Computed values

We ran rev-vdW-DF2 on the reaction Co(tmeda)* → Co(CH3N(CH3)CH2CHN(CH3)CH3)* + H* on Co/Si-terminated CoSi2(110) (tmeda: tetramethylethylenediamine) and found that its C-H distance in the transition state (breaking bond) is 1.77 Å, its magnitude of the transition state's imaginary frequency (rigid slab) is 755 cm-1, its net Bader charge on the adsorbate in the transition state is 0.04 e and its zero-point correction to the forward barrier is -0.21 eV. We ran rev-vdW-DF2 on the reaction Ru(cymene)(chd)* → Ru(cyclo[C(CH(CH2)(CH3))CHCHC(CH3)CHCH])(chd)* + H* on Ru(10-15) precovered with 5.9 CO per nm² (1.69 nm² cell, chd: 1,3-cyclohexadiene, cymene: p-cymene) and found that its C-H distance in the transition state (breaking bond) is 1.57 Å, its magnitude of the transition state's imaginary frequency (rigid slab) is 869 cm-1, its net Bader charge on the adsorbate in the transition state is -0.24 e and its zero-point correction to the forward barrier is -0.11 eV. When the reaction cyclo[CH2CH2CH2CHCH]* → cyclo[CH2CH2CHCHCH]* + H* on Al-terminated NiAl(100) is calculated with rev-vdW-DF2, the C-H distance in the transition state (breaking bond) is 1.86 Å, the magnitude of the transition state's imaginary frequency (rigid slab) is 474 cm-1, the net Bader charge on the adsorbate in the transition state is -1.55 e and the zero-point correction to the forward barrier is -0.16 eV. We ran rev-vdW-DF2 on *CH2CHCH2 + *O → *CH2CHCH + *OH on Pt(111) and found that its C-H distance in the transition state (breaking bond) is 1.36 Å, its H-O distance in the transition state (forming bond) is 1.26 Å, its magnitude of the transition state's imaginary frequency (rigid slab) is 1390 cm-1, its net Bader charge on the adsorbate in the transition state is -0.48 e and its zero-point correction to the forward barrier is -0.16 eV. We ran rev-vdW-DF2 on the elementary step CH3CH2I* → CH3CHI* + H* on F-covered Rh(111) with 9.9 preadsorbed F atoms per nm² (lateral cell area: 1.01 nm²) and found that its C-H distance in the transition state (breaking bond) is 1.55 Å, its magnitude of the transition state's imaginary frequency (rigid slab) is 773 cm-1, its net Bader charge on the adsorbate in the transition state is 0.65 e and its zero-point correction to the forward barrier is -0.18 eV. When CH2N(ads) → HCN(ads) + H(ads) on Al/Cu-terminated θ-CuAl2(101) is calculated with rev-vdW-DF2, the C-H distance in the transition state (breaking bond) is 1.86 Å, the magnitude of the transition state's imaginary frequency (rigid slab) is 663 cm-1, the net Bader charge on the adsorbate in the transition state is -2.66 e and the zero-point correction to the forward barrier is -0.17 eV. We ran rev-vdW-DF2 on *CCCH2CHC(O)O + *O → *CCCH2CC(O)O + *OH on Ir(100) and found that its C-H distance in the transition state (breaking bond) is 1.49 Å, its H-O distance in the transition state (forming bond) is 1.16 Å, its magnitude of the transition state's imaginary frequency (rigid slab) is 1190 cm-1, its net Bader charge on the adsorbate in the transition state is -1.61 e and its zero-point correction to the forward barrier is -0.17 eV.